silicon (Si), nearest-neighbor Ge$_{\mathrm{Si}}$–Zn$_{\mathrm{Si}}$ pair, net spin moment: 1 μB for charge -1, 0 μB for charge -2; hybrid DFT (HSE06); total mass-weighted distortion ΔQ (-1/-2) 1.53 amu^½ Å; maximum atomic displacement between charge states -1 and -2 0.10 Å